Simulation summary

Within DFT-PBE, PdIr3GeSi (#51) is found to have a N(E) within ~0.4 eV of EF of 0.567 states/eV per atom. Within DFT-PBEsol, RuFe6 (#12) is found to have an enthalpy of formation of 0.08 eV/atom.